Relaxed structures from a DFT study of interstitial H in amorphous In-W oxide (In:W = 14:1)

They can include metastable forms and reference structures, such as a clean host or a free molecule. Learned potentials proposed many of the starting structures, and made any amorphous part.

A periodic cell (HIn56O96W4, charge -1), relaxed in HSE06:
157
Lattice="12.7187 0 0 0 12.7187 0 0 0 12.7187" pbc="T T T"
O 8.639 5.349 0.091
In 5.044 1.416 0.161
In 12.175 8.073 0.311
O 9.296 12.034 0.335
In 7.558 7.066 0.496
O 5.761 8.043 0.623
In 2.37 7.056 0.739
In 9.528 9.829 0.68
O 6.625 12.412 0.703
In 3.281 11.081 0.839
O 3.113 8.995 1.02
O 3.431 0.592 1.147
In 7.726 3.65 1.074
In 4.548 4.648 1.091
O 9.864 1.847 1.243
O 0.091 3.24 1.262
O 11.906 0.374 1.382
O 10.443 8.084 1.4
In 1.896 2.204 1.456
O 6.438 5.343 1.524
O 5.755 2.726 1.59
O 0.568 6.89 1.785
W 9.961 0.17 1.88
O 10.652 5.13 2.031
O 7.826 10.182 2.05
O 3.075 3.713 2.149
O 3.776 6.384 2.122
O 10.625 11.01 2.101
O 5.153 10.518 2.163
W 6.608 11.566 2.308
In 4.552 8.334 2.353
O 8.021 7.355 2.571
O 8.306 0.041 2.784
O 2.522 11.348 2.789
In 12.465 4.543 2.907
O 7.91 3.261 3.115
In 10.062 6.904 3.136
O 5.659 0.208 3.172
O 1.557 1.389 3.305
In 3.438 0.335 3.475
In 6.729 5.87 3.53
O 10.494 0.447 3.674
In 6.032 2.392 3.681
O 0.139 9.082 3.871
In 11.216 10.294 3.922
In 12.434 1.106 4.041
O 11.519 3.051 4.043
In 0.956 7.193 3.973
O 5.749 7.817 4.016
In 7.685 8.938 3.994
O 1.394 5.12 4.093
In 3.243 4.183 4.222
O 2.814 8.497 4.199
O 3.978 2.175 4.322
In 9.55 3.646 4.302
O 11.677 6.198 4.308
O 9.834 8.721 4.314
O 7.113 10.996 4.279
In 1.677 10.386 4.35
O 5.491 4.463 4.514
O 8.634 5.609 4.461
O 12.677 11.752 4.608
In 8.868 12.588 4.96
O 3.879 12.212 5.422
O 6.132 1.43 5.562
O 8.986 1.973 5.604
In 4.226 8.049 5.65
O 10.167 11.057 5.588
O 3.608 5.871 5.836
In 5.915 11.802 5.872
O 7.888 8.087 5.991
O 12.403 1.304 6.177
O 10.152 4.313 6.346
O 0.723 7.018 6.289
In 4.111 1.532 6.438
O 2.787 3.432 6.367
In 11.701 5.734 6.393
O 5.264 9.853 6.386
In 8.525 6.019 6.522
O 1.477 10.632 6.46
In 9.783 9.125 6.552
O 7.721 12.412 6.629
In 12.151 11.789 6.75
In 5.23 4.879 6.783
In 10.635 2.261 6.875
In 7.293 2.286 7.014
In 1.959 5.378 7.005
O 7.25 4.486 7.093
In 1.207 2.304 7.174
O 10.228 7.066 7.178
O 5.372 7.187 7.188
O 0.239 4.186 7.273
In 3.394 11.013 7.323
In 0.95 8.79 7.379
O 11.687 9.717 7.397
O 2.477 0.693 7.482
O 3.067 8.75 7.453
In 6.681 8.809 7.594
O 10.506 0.222 7.668
O 5.241 2.812 7.751
O 5.082 12.184 7.929
O 8.417 9.978 7.982
In 8.61 12.175 8.438
O 7.777 6.828 8.57
O 8.095 1.572 8.732
O 2.207 6.351 8.815
In 4.003 7.386 8.821
O 10.72 2.686 8.891
O 5.294 5.517 9.017
O 11.965 5.865 8.957
O 0.044 11.892 8.972
O 0.618 2.026 9.19
In 10.148 6.699 9.392
O 2.906 11.102 9.417
In 1.88 0.306 9.53
In 12.293 3.856 9.546
O 0.628 8.874 9.494
O 3.209 3.654 9.649
In 11.568 10.079 9.584
In 11.244 0.594 9.68
W 6.988 5.573 9.693
O 6.291 9.045 9.684
O 8.942 5.057 9.81
In 5.111 2.522 9.853
O 10.094 8.629 9.851
O 10.014 11.429 9.947
In 5.049 11.987 10.039
In 8.979 2.976 10.1
O 6.895 3.742 10.113
In 0.652 6.798 10.234
In 8.316 9.671 10.153
O 7.31 11.601 10.172
O 3.736 0.926 10.278
O 3.721 8.226 10.647
In 2.225 9.66 10.804
O 1.026 4.752 10.866
O 9.643 1.306 11.088
O 6.129 1.095 11.15
O 6.698 6.463 11.151
W 2.623 3.917 11.287
O 12.389 0.618 11.44
O 11.077 3.678 11.42
O 11.506 6.714 11.542
In 7.98 0.207 11.638
In 5.434 8.968 11.591
O 4.574 10.864 11.794
O 1.252 7.941 11.9
O 1.927 2.469 12.04
O 4.447 3.337 11.968
O 8.157 8.934 12.121
O 11.503 9.954 12.19
O 1.65 11.096 12.211
O 3.108 5.422 12.272
H 7.894 2.603 12.395
In 11.603 2.11 12.676
In 10.654 5.261 12.694
In 12.473 11.684 12.681

A periodic cell (HIn56O96W4, charge -1), relaxed in r2SCAN:
157
Lattice="12.7187 0 0 0 12.7187 0 0 0 12.7187" pbc="T T T"
In 5.098 1.22 0.039
In 12.382 11.635 0.11
In 12.114 7.947 0.317
O 9.307 11.962 0.341
In 7.482 7.165 0.5
In 2.363 6.825 0.747
In 9.46 9.816 0.69
O 6.402 12.164 0.663
In 4.754 4.547 0.883
O 5.691 8.096 0.886
O 0.126 3.244 1.029
In 3.248 10.956 0.983
O 3.435 0.498 1.11
In 7.962 3.53 1.123
O 9.779 1.838 1.207
In 1.886 2.096 1.214
O 2.96 8.831 1.173
O 6.651 5.318 1.341
O 11.836 0.466 1.356
O 5.931 2.626 1.413
O 10.419 8.116 1.431
O 3.169 3.573 1.807
O 0.519 6.645 1.802
W 9.884 0.174 1.919
O 10.512 5.162 1.943
O 7.809 10.154 2.133
O 10.654 11.025 2.084
O 3.785 6.153 2.189
W 6.519 11.501 2.322
O 5.085 10.404 2.39
In 4.407 8.209 2.53
O 8.021 7.37 2.555
O 8.195 0.079 2.69
In 12.469 4.581 2.701
O 2.505 11.334 2.892
O 1.503 1.381 3.117
O 5.578 0.189 3.163
O 7.893 3.245 3.191
In 10.044 6.915 3.183
In 3.372 0.403 3.46
In 6.814 5.791 3.454
In 5.975 2.372 3.589
O 10.423 0.429 3.698
In 3.351 4.372 3.807
O 0.092 9.032 3.83
O 11.546 3.042 3.88
In 11.152 10.261 3.929
In 12.429 1.088 3.961
O 1.42 5.052 4.043
In 0.919 7.134 3.992
O 5.445 4.425 4.141
O 5.749 7.667 4.077
In 7.566 8.909 4.103
O 2.788 8.426 4.242
O 3.881 2.276 4.255
In 9.592 3.664 4.256
O 11.682 6.15 4.305
O 8.715 5.633 4.436
O 9.766 8.719 4.37
In 1.614 10.337 4.389
O 7.189 11.084 4.366
O 12.614 11.727 4.555
In 8.777 12.54 4.991
O 6.045 1.44 5.514
O 3.753 12.347 5.512
O 9.012 1.936 5.574
In 4.227 8.003 5.711
O 10.125 11.04 5.655
O 3.713 5.808 5.836
In 5.796 11.769 5.89
O 12.482 1.256 6.148
O 7.889 7.959 6.096
O 5.491 9.689 6.052
O 10.215 4.295 6.281
O 0.768 7.019 6.283
In 4.09 1.675 6.407
O 2.807 3.368 6.546
In 11.727 5.763 6.457
O 1.327 10.657 6.495
In 8.594 5.897 6.565
In 9.769 9.044 6.613
O 7.209 4.406 6.67
In 12.049 11.734 6.737
O 7.599 12.565 6.71
In 10.72 2.268 6.762
In 7.329 2.226 6.932
In 5.237 4.88 7.009
In 2.012 5.32 6.95
In 1.238 2.228 7.285
O 0.256 4.155 7.306
O 10.208 7.033 7.258
O 5.319 7.165 7.355
In 0.946 8.765 7.479
O 3.093 8.946 7.495
O 11.644 9.668 7.484
In 3.078 11.326 7.461
O 10.438 0.256 7.634
In 6.621 8.821 7.58
O 2.585 0.72 7.844
O 5.355 2.793 7.833
O 5.05 11.815 7.933
O 8.358 9.98 8.002
In 8.591 12.101 8.401
O 2.251 6.41 8.731
O 10.735 2.734 8.765
O 7.839 1.706 8.922
O 12.021 5.969 8.943
In 3.981 7.568 8.895
O 12.683 11.859 8.971
O 5.664 5.425 9.117
O 7.684 7.318 9.146
O 8.895 5.147 9.243
O 0.498 1.986 9.251
O 3.256 3.613 9.46
In 12.316 3.94 9.501
In 11.29 0.682 9.606
In 10.2 6.749 9.633
O 0.647 8.889 9.595
O 5.849 9.305 9.663
In 11.546 10.127 9.731
O 2.768 11.278 9.657
In 5.779 2.393 9.881
O 10.045 8.737 9.914
In 1.637 0.327 9.955
In 9.111 3.14 10.026
In 5.072 11.498 10.007
O 9.96 11.634 10.027
W 7.12 5.811 10.112
In 8.095 9.452 10.116
O 7.28 11.56 10.139
In 0.768 6.752 10.266
O 7.176 3.927 10.599
O 4.707 0.751 10.674
O 1.145 4.674 10.821
O 3.525 8.086 10.786
In 2.183 9.667 10.99
O 9.884 1.456 11.108
W 2.8 3.789 11.119
O 10.997 3.78 11.265
O 12.547 0.519 11.419
O 6.148 6.681 11.37
In 8.438 12.708 11.382
O 11.453 6.612 11.544
O 7.025 1.534 11.688
O 2.119 2.197 11.703
O 8.594 6.193 11.658
In 5.272 8.749 11.746
O 4.607 3.275 11.757
O 4.34 10.618 11.871
H 7.458 2.363 11.951
O 1.201 7.851 12.004
O 11.461 9.922 12.137
O 3.238 5.344 12.167
O 7.934 9.087 12.152
O 1.571 11.066 12.4
In 11.515 2.121 12.556
In 10.231 5.223 12.593

A periodic cell (HIn56O96W4, charge -1), relaxed in HSE06:
157
Lattice="12.7187 0 0 0 12.7187 0 0 0 12.7187" pbc="T T T"
In 5.117 1.23 0.043
In 12.37 11.62 0.052
In 12.079 7.896 0.298
O 9.303 11.949 0.348
In 7.445 7.191 0.506
In 2.35 6.84 0.742
In 9.472 9.818 0.723
O 6.395 12.167 0.696
In 4.735 4.556 0.902
O 5.687 8.153 0.869
In 3.246 10.962 0.982
O 3.455 0.498 1.113
O 0.129 3.204 1.058
In 7.935 3.558 1.123
O 9.795 1.801 1.188
In 1.903 2.095 1.242
O 2.971 8.838 1.152
O 11.826 0.424 1.3
O 6.619 5.343 1.345
O 5.93 2.635 1.409
O 10.504 8.209 1.527
O 3.161 3.584 1.823
O 0.532 6.659 1.807
W 9.89 0.167 1.92
O 10.558 5.212 1.925
O 10.642 11.038 2.113
O 3.777 6.181 2.162
O 7.803 10.157 2.153
W 6.519 11.501 2.338
O 5.095 10.413 2.398
O 8.035 7.38 2.543
In 4.403 8.216 2.517
O 8.214 0.049 2.705
In 12.475 4.592 2.683
O 2.554 11.315 2.92
O 1.501 1.322 3.113
O 5.597 0.192 3.184
O 7.909 3.202 3.178
In 10.055 6.916 3.174
In 6.804 5.818 3.435
In 3.395 0.394 3.469
In 5.977 2.381 3.583
O 10.432 0.46 3.682
In 3.351 4.361 3.81
O 11.55 3.056 3.855
O 0.099 9.034 3.904
In 11.151 10.244 3.929
In 12.43 1.104 3.973
O 5.436 4.432 4.037
O 1.435 5.065 4.027
In 0.925 7.136 3.99
O 5.755 7.685 4.06
In 7.579 8.913 4.095
O 3.881 2.273 4.245
In 9.593 3.638 4.235
O 11.693 6.163 4.302
O 2.8 8.418 4.252
O 8.708 5.611 4.392
O 9.764 8.71 4.387
In 1.611 10.346 4.392
O 7.173 11.072 4.381
O 12.598 11.731 4.566
In 8.769 12.538 4.984
O 6.042 1.489 5.523
O 3.787 12.371 5.536
O 9.004 1.929 5.579
O 10.111 11.04 5.638
In 4.242 7.997 5.709
O 3.759 5.78 5.885
In 5.796 11.743 5.92
O 12.452 1.282 6.145
O 7.889 7.946 6.093
O 5.495 9.672 6.089
O 10.22 4.287 6.245
O 0.776 7.01 6.295
In 4.091 1.704 6.396
In 11.737 5.75 6.426
O 2.767 3.348 6.527
In 8.611 5.896 6.501
O 1.336 10.674 6.487
In 9.769 9.024 6.612
O 7.211 4.434 6.676
In 12.024 11.734 6.716
O 7.588 12.558 6.704
In 10.691 2.268 6.77
In 7.32 2.252 6.927
In 2.025 5.316 6.948
In 5.263 4.908 7.104
O 10.218 7.002 7.23
In 1.21 2.239 7.272
O 0.258 4.185 7.312
O 5.311 7.183 7.389
In 0.933 8.782 7.446
O 3.068 8.947 7.472
O 11.64 9.667 7.451
In 3.067 11.349 7.466
O 10.419 0.258 7.625
In 6.637 8.801 7.593
O 2.554 0.726 7.826
O 5.345 2.814 7.843
O 8.359 9.961 7.999
O 5.031 11.784 7.958
In 8.586 12.076 8.383
O 2.294 6.384 8.727
O 10.73 2.75 8.759
O 7.83 1.738 8.9
In 3.953 7.617 8.875
O 12.648 11.857 8.927
O 12.042 5.977 8.99
O 0.478 1.993 9.229
O 5.706 5.413 9.151
O 7.69 7.306 9.172
O 8.925 5.156 9.332
O 3.253 3.592 9.492
In 12.31 3.945 9.518
In 11.269 0.68 9.584
O 0.644 8.894 9.566
In 10.23 6.745 9.655
O 5.868 9.309 9.69
In 11.533 10.118 9.702
O 2.736 11.301 9.662
In 1.582 0.316 9.881
In 5.81 2.406 9.884
O 10.043 8.73 9.862
In 9.111 3.13 10.029
In 5.088 11.51 10.024
O 9.965 11.628 9.998
In 8.097 9.437 10.131
O 7.304 11.557 10.132
W 7.144 5.82 10.157
In 0.827 6.744 10.235
O 7.187 3.919 10.613
O 4.774 0.765 10.683
O 1.153 4.676 10.811
O 3.48 8.127 10.755
In 2.143 9.689 10.978
O 9.889 1.439 11.08
W 2.802 3.79 11.139
O 11.018 3.742 11.282
O 12.553 0.5 11.372
O 6.124 6.708 11.359
In 8.463 12.69 11.381
O 11.346 6.576 11.588
O 7.067 1.516 11.707
O 2.109 2.231 11.742
O 8.521 6.175 11.706
In 5.218 8.746 11.732
O 4.595 3.285 11.784
O 4.335 10.631 11.861
H 7.514 2.335 11.957
O 1.161 7.819 11.984
O 11.459 9.909 12.112
O 3.219 5.347 12.18
O 8.01 9.071 12.162
O 1.558 11.026 12.431
In 11.539 2.097 12.552
In 10.152 5.145 12.597

A periodic cell (HIn56O96W4, charge -1), relaxed in r2SCAN:
157
Lattice="12.7187 0 0 0 12.7187 0 0 0 12.7187" pbc="T T T"
In 5.174 1.279 0.043
In 9.89 5.797 0.125
In 12.411 11.598 0.057
In 12.182 7.957 0.281
O 9.361 11.942 0.308
In 7.56 7.109 0.496
O 6.477 12.177 0.613
O 5.664 7.86 0.696
In 9.482 9.782 0.676
In 2.387 6.796 0.769
In 4.734 4.55 0.934
In 3.276 10.96 0.937
In 7.817 3.181 0.959
O 3.471 0.517 1.094
O 2.991 8.807 1.109
O 9.782 1.818 1.203
O 0.128 3.157 1.24
O 11.864 0.402 1.344
In 1.93 2.115 1.338
O 6.706 5.176 1.326
O 10.534 8.149 1.488
O 5.765 2.635 1.563
O 0.541 6.643 1.793
W 9.896 0.143 1.907
O 3.084 3.699 1.886
O 10.445 5.154 2.072
O 7.831 10.152 2.113
O 10.627 11.013 2.099
O 3.854 6.157 2.25
O 5.134 10.38 2.262
W 6.556 11.509 2.285
In 4.47 8.233 2.424
O 8.197 0.088 2.611
O 7.993 7.43 2.617
In 12.437 4.603 2.743
O 2.581 11.316 2.865
O 5.594 0.154 3.142
O 7.948 3.143 3.062
O 1.537 1.337 3.218
In 10.014 6.955 3.231
In 3.424 0.398 3.434
In 6.773 5.83 3.39
In 6.031 2.392 3.64
O 10.409 0.447 3.692
O 0.101 9.082 3.762
In 3.353 4.433 3.864
In 11.164 10.289 3.942
In 12.412 1.135 3.995
O 11.542 3.073 3.958
In 0.899 7.184 3.975
O 5.728 7.73 4.016
O 1.387 5.096 4.118
In 7.575 8.974 4.095
O 3.933 2.321 4.21
In 9.576 3.701 4.201
O 2.754 8.478 4.177
O 11.658 6.199 4.31
O 7.23 11.146 4.327
O 5.561 4.471 4.436
O 9.797 8.763 4.396
In 1.604 10.389 4.357
O 8.602 5.615 4.46
O 12.616 11.766 4.549
In 8.808 12.609 5.029
O 6.087 1.429 5.493
O 3.767 12.391 5.496
O 8.981 2.018 5.603
In 4.202 8.116 5.606
O 3.619 5.847 5.708
O 10.152 11.107 5.675
In 5.83 11.839 5.87
O 7.889 8.1 6.032
O 5.471 9.79 6.015
O 12.375 1.275 6.176
O 0.698 7.074 6.241
In 4.051 1.694 6.324
O 10.14 4.372 6.276
In 11.667 5.803 6.429
O 2.725 3.361 6.464
In 8.505 6.044 6.535
O 1.33 10.693 6.474
In 9.751 9.13 6.638
In 5.238 4.927 6.714
In 12.022 11.789 6.744
O 7.613 12.597 6.716
In 1.908 5.314 6.772
In 10.655 2.391 6.874
In 7.311 2.269 6.972
O 5.31 7.24 7.129
In 1.192 2.209 7.237
O 0.167 4.127 7.246
O 7.245 4.537 7.168
O 10.18 7.078 7.266
In 0.949 8.795 7.443
In 3.109 11.312 7.428
O 3.093 8.971 7.451
O 11.648 9.686 7.469
O 5.29 2.823 7.643
In 6.605 8.898 7.551
O 10.382 0.363 7.698
O 2.54 0.706 7.82
O 5.06 11.857 7.938
O 8.33 10.081 7.993
O 7.595 7.036 8.539
In 8.532 12.252 8.478
O 2.164 6.405 8.565
In 3.944 7.426 8.725
O 10.525 2.882 8.905
O 12.025 5.96 8.913
O 12.614 11.865 8.926
O 7.733 1.641 8.958
O 5.214 5.557 8.953
O 0.404 1.959 9.187
In 12.296 3.921 9.43
In 10.23 6.751 9.542
O 3.38 3.307 9.569
W 6.914 5.724 9.634
O 0.661 8.897 9.572
O 2.775 11.27 9.633
In 11.213 0.693 9.657
In 5.461 2.4 9.714
O 8.844 5.226 9.746
O 6.063 9.357 9.651
In 11.534 10.103 9.696
In 1.541 0.253 9.839
O 9.998 8.71 9.851
In 5.088 11.511 10.002
O 9.911 11.519 10.013
In 8.232 9.767 10.148
O 6.82 3.908 10.156
In 0.799 6.755 10.177
O 7.258 11.737 10.227
In 8.807 3.059 10.266
O 1.277 4.701 10.616
O 3.656 8.076 10.625
O 4.778 0.749 10.719
In 2.275 9.609 10.956
O 6.57 6.657 11.094
O 9.914 1.42 11.154
W 2.791 3.764 11.17
O 12.592 0.465 11.384
O 11.596 3.744 11.425
O 11.343 6.641 11.541
In 8.234 0.186 11.612
H 10.638 3.91 11.565
In 5.418 8.729 11.609
O 4.376 10.556 11.823
O 2 2.304 11.852
O 4.548 3.267 11.896
O 1.256 7.778 11.942
O 7.17 1.87 12.063
O 7.931 9.143 12.108
O 11.472 9.884 12.111
O 9.112 3.95 12.223
O 3.235 5.346 12.188
O 1.589 10.97 12.383
In 11.598 2.066 12.659

A periodic cell (HIn56O96W4, charge -1), relaxed in HSE06:
157
Lattice="12.7187 0 0 0 12.7187 0 0 0 12.7187" pbc="T T T"
In 12.416 11.581 -0.001
In 5.169 1.302 0.054
In 9.829 5.781 0.141
In 12.152 7.927 0.262
O 9.361 11.935 0.31
In 7.561 7.13 0.508
O 6.474 12.184 0.634
O 5.687 7.901 0.665
In 9.49 9.784 0.69
In 2.372 6.824 0.772
In 3.276 10.963 0.936
In 7.801 3.188 0.969
In 4.721 4.562 0.963
O 3.477 0.522 1.103
O 3.015 8.813 1.102
O 9.806 1.791 1.195
O 11.857 0.351 1.297
O 0.128 3.128 1.273
In 1.945 2.13 1.384
O 6.683 5.185 1.353
O 10.556 8.186 1.519
O 5.759 2.643 1.579
O 0.541 6.675 1.788
W 9.897 0.131 1.908
O 3.092 3.709 1.925
O 10.466 5.184 2.065
O 7.82 10.156 2.121
O 10.597 11.016 2.129
O 3.849 6.186 2.222
O 5.141 10.388 2.251
W 6.556 11.51 2.291
In 4.499 8.233 2.393
O 8.208 0.073 2.606
O 7.993 7.438 2.641
In 12.429 4.609 2.737
O 2.61 11.304 2.882
O 7.957 3.125 3.061
O 5.603 0.146 3.155
O 1.53 1.293 3.226
In 10.02 6.963 3.226
In 3.437 0.387 3.442
In 6.783 5.839 3.398
In 6.026 2.403 3.643
O 10.413 0.456 3.68
O 0.098 9.085 3.818
O 11.533 3.079 3.937
In 3.35 4.437 3.887
In 11.162 10.285 3.95
In 12.405 1.147 4.009
In 0.898 7.188 3.98
O 5.723 7.752 4.006
O 1.388 5.111 4.081
In 7.588 8.979 4.102
O 3.93 2.317 4.21
In 9.571 3.681 4.209
O 2.741 8.476 4.204
O 11.662 6.213 4.31
O 7.226 11.142 4.33
O 5.554 4.486 4.413
O 9.801 8.763 4.41
In 1.598 10.393 4.353
O 8.61 5.601 4.453
O 12.605 11.771 4.565
In 8.81 12.602 5.03
O 6.085 1.45 5.495
O 3.793 12.407 5.511
O 8.978 2.005 5.609
In 4.212 8.142 5.598
O 3.622 5.817 5.727
O 10.148 11.108 5.672
In 5.834 11.836 5.883
O 7.897 8.092 6.033
O 5.48 9.796 6.047
O 12.343 1.294 6.176
In 4.043 1.709 6.311
O 10.155 4.356 6.262
O 0.704 7.054 6.262
O 2.685 3.34 6.446
In 11.672 5.791 6.408
In 8.523 6.034 6.521
O 1.35 10.7 6.462
In 9.754 9.112 6.642
In 5.257 4.945 6.712
In 12.006 11.791 6.728
O 7.61 12.586 6.708
In 1.918 5.307 6.797
In 10.624 2.385 6.897
In 7.299 2.277 6.962
O 7.252 4.527 7.107
O 5.303 7.254 7.12
In 1.162 2.215 7.225
O 0.172 4.155 7.263
O 10.192 7.049 7.261
In 0.952 8.807 7.41
O 3.084 8.964 7.444
O 11.656 9.679 7.433
In 3.109 11.322 7.43
O 5.271 2.839 7.63
In 6.622 8.889 7.557
O 10.368 0.369 7.705
O 2.507 0.707 7.796
O 8.337 10.075 7.988
O 5.045 11.852 7.957
O 7.587 7.007 8.519
In 8.523 12.259 8.475
O 2.21 6.371 8.578
In 3.949 7.437 8.706
O 7.738 1.657 8.927
O 10.52 2.901 8.91
O 5.234 5.559 8.935
O 12.588 11.858 8.884
O 12.039 5.957 8.973
O 0.384 1.958 9.167
In 12.294 3.917 9.448
O 0.671 8.896 9.54
O 3.385 3.295 9.619
W 6.918 5.725 9.634
In 10.243 6.73 9.575
In 11.532 10.079 9.646
O 2.754 11.289 9.629
In 11.192 0.675 9.654
In 5.445 2.425 9.693
O 6.102 9.366 9.659
In 1.502 0.241 9.768
O 8.835 5.231 9.763
O 10.006 8.691 9.799
In 5.106 11.538 10.01
O 9.927 11.483 9.97
O 6.82 3.904 10.141
In 8.268 9.783 10.149
In 0.853 6.751 10.152
O 7.283 11.755 10.229
In 8.804 3.053 10.268
O 1.28 4.693 10.619
O 3.656 8.111 10.591
O 4.833 0.775 10.724
In 2.268 9.624 10.934
O 9.883 1.391 11.124
O 6.565 6.657 11.073
W 2.786 3.774 11.204
O 12.596 0.448 11.343
O 11.592 3.684 11.433
In 8.213 0.191 11.647
H 10.648 3.882 11.6
O 11.271 6.614 11.58
In 5.412 8.749 11.582
O 4.38 10.573 11.804
O 1.993 2.345 11.91
O 4.533 3.29 11.939
O 1.234 7.765 11.923
O 7.169 1.87 12.104
O 7.982 9.161 12.098
O 11.476 9.868 12.106
O 9.11 3.925 12.233
O 3.205 5.351 12.211
O 1.593 10.936 12.393
In 11.624 2.036 12.673

A periodic cell (In56O96W4), relaxed in r2SCAN:
156
Lattice="12.7187 0 0 0 12.7187 0 0 0 12.7187" pbc="T T T"
In 5.159 1.274 0.084
In 10.63 5.019 0.068
In 12.364 11.606 0.075
In 12.104 7.959 0.258
O 9.354 11.957 0.28
In 7.476 7.066 0.479
O 6.401 12.126 0.607
O 5.604 7.877 0.671
In 9.506 9.802 0.733
In 2.336 6.769 0.774
In 7.748 3.205 0.985
In 4.696 4.568 0.958
In 3.243 10.953 0.952
O 3.445 0.525 1.105
O 2.962 8.786 1.084
O 9.766 1.895 1.168
O 0.078 3.264 1.159
O 11.845 0.458 1.314
In 1.879 2.143 1.312
O 6.672 5.237 1.317
O 5.722 2.673 1.609
O 10.624 8.261 1.611
O 0.523 6.584 1.829
W 9.842 0.212 1.869
O 3.022 3.725 1.896
O 10.508 5.084 2.112
O 7.801 10.132 2.114
O 10.622 11.084 2.095
O 3.824 6.16 2.271
O 5.101 10.368 2.3
W 6.52 11.506 2.291
In 4.438 8.228 2.426
O 8.136 0.138 2.487
O 8.083 7.348 2.461
In 12.511 4.565 2.851
O 2.553 11.342 2.872
O 5.571 0.156 3.144
O 7.929 3.209 3.083
O 1.501 1.379 3.194
In 10.069 6.939 3.19
In 3.396 0.428 3.433
In 6.829 5.803 3.392
O 10.345 0.481 3.667
In 6.041 2.385 3.679
O 0.11 9.08 3.831
In 3.392 4.433 3.875
O 5.81 7.714 3.947
In 11.149 10.268 3.905
In 12.387 1.1 3.991
O 11.552 3.049 3.996
In 0.918 7.192 3.979
O 2.794 8.478 4.15
In 7.607 8.974 4.073
O 3.936 2.323 4.227
In 9.582 3.7 4.216
O 1.43 5.099 4.221
O 11.689 6.18 4.31
O 7.277 11.2 4.306
O 5.59 4.465 4.438
O 9.782 8.742 4.362
In 1.61 10.4 4.369
O 8.651 5.651 4.457
O 12.592 11.76 4.535
In 8.841 12.602 5.092
O 6.1 1.425 5.528
O 3.785 12.389 5.506
O 8.975 2.022 5.621
In 4.25 8.099 5.573
O 3.68 5.852 5.695
O 10.158 11.065 5.664
O 5.558 9.754 5.925
In 5.841 11.826 5.858
O 7.929 8.087 6.028
O 12.404 1.274 6.179
O 0.711 7.091 6.247
O 10.156 4.372 6.268
In 4.072 1.699 6.352
In 11.689 5.802 6.428
O 2.753 3.363 6.477
O 1.338 10.721 6.469
In 8.548 6.037 6.556
In 5.269 4.91 6.737
In 1.922 5.308 6.686
In 9.769 9.11 6.654
In 12.016 11.793 6.734
O 7.607 12.573 6.75
In 10.681 2.39 6.859
In 7.34 2.235 7.034
O 5.37 7.226 7.101
O 7.272 4.548 7.191
In 1.205 2.234 7.25
O 0.173 4.161 7.268
O 10.231 7.066 7.289
In 0.951 8.828 7.416
O 3.116 8.967 7.4
In 3.109 11.336 7.433
In 6.629 8.892 7.527
O 11.658 9.698 7.467
O 10.361 0.342 7.647
O 5.328 2.817 7.686
O 2.573 0.727 7.818
O 8.319 10.046 8.038
O 5.091 11.719 7.956
O 2.3 6.31 8.498
In 8.521 12.196 8.511
O 7.642 7.068 8.583
In 3.999 7.448 8.665
O 10.579 2.841 8.888
O 12.619 11.888 8.903
O 7.737 1.578 9.037
O 5.293 5.604 9.013
O 12.118 6.006 9.053
O 0.439 1.99 9.202
In 12.316 3.943 9.49
O 0.684 8.908 9.549
In 11.19 0.705 9.614
O 3.426 3.311 9.585
O 8.933 5.222 9.645
In 10.298 6.773 9.609
O 2.762 11.298 9.634
W 7.001 5.713 9.654
O 6.018 9.221 9.703
In 11.533 10.138 9.689
In 1.537 0.281 9.836
In 5.605 2.352 9.757
O 10.011 8.739 9.799
In 5.077 11.484 10.034
O 9.932 11.573 10.012
O 6.935 3.896 10.135
In 1.058 6.767 10.106
In 8.18 9.62 10.196
O 7.257 11.589 10.308
In 9.005 3.189 10.396
O 3.468 8.014 10.558
O 4.823 0.73 10.741
O 1.3 4.704 10.685
In 2.204 9.663 10.951
O 9.892 1.426 11.163
W 2.836 3.746 11.175
O 6.727 6.599 11.181
O 12.575 0.444 11.351
O 11.358 3.705 11.363
In 8.218 0.199 11.564
In 5.201 8.611 11.581
O 11.029 6.693 11.696
O 2.02 2.278 11.839
O 4.29 10.497 11.802
O 4.568 3.268 11.93
O 1.167 7.729 11.951
O 7.147 1.848 12.121
O 11.459 9.895 12.087
O 3.273 5.369 12.185
O 8.169 8.833 12.167
O 8.766 4.305 12.301
O 1.548 10.978 12.417
In 11.631 2.028 12.558
